First-principles data

MnCrVO<sub>6</sub> (P4<sub>2</sub>nm) by r²SCAN+U => computed least direct gap 0.64 eV